Calculated properties

With revPBE, we obtain for the (10-10) surface of NiAs-type chromium monotelluride (P6_3/mmc, hexagonal) (3.5-Å-thick slab) a net magnetization of 2.00 μB/atom.

With WC, we obtain for the (110) surface of orthorhombic PtPdCo2 (Pmmm, orthorhombic) (6.5-Å-thick slab) a net magnetization of 1.19 μB/atom.

With DFT (PBEsol), we obtain for a (101)-oriented slab of NiFe (t ≈ 8 Å, outermost Fe atoms replaced with Pt) a net magnetization of 1.10 μB/atom.

Calculations on a (110)-oriented slab of CoFe (t ≈ 10 Å, outermost Fe atoms replaced with Al) with r2SCAN meta-GGA yield a net magnetization of 1.62 μB/atom.

Calculations on Mn12Si3Ge (Pm-3m) with PW91 (remark: doubtful) yield a net magnetization of 0.26 μB/atom.

Calculations on the (010) surface of orthorhombic Y2Mn2AlSb (Amm2, orthorhombic) (5.9-Å-thick slab) with DFT (PBEsol) yield a net magnetization of 0.99 μB/atom.

With RPBE, we obtain for the (11-20) surface of hexagonal RhCo (P-6m2, hexagonal) (6.6-Å-thick slab) a net magnetization of 1.40 μB/atom.

Calculations on rhombohedral RuFeCl6 (R3, rhombohedral) with rev-vdW-DF2 yield a net magnetization of 0.50 μB/atom.

With DFT (PBEsol), we obtain for tetragonal SrCuMnAs2 (I-4m2, tetragonal) a net magnetization of 0.74 μB/atom.

With PBE+D2, we obtain for monoclinic Ti2Cl3I2Br (Pm, monoclinic) a net magnetization of 0.00 μB/atom.

With DFT (PBEsol), we obtain for the (001) surface of rutile-type manganese(II) fluoride (5.0-Å-thick slab) (remark: not the ground state) a net magnetization of 1.67 μB/atom.

Calculations on the (100) surface of monoclinic TaMnSi4 (C2/m, monoclinic) (7.8-Å-thick slab) with DFT (PBE) yield a net magnetization of 0.21 μB/atom.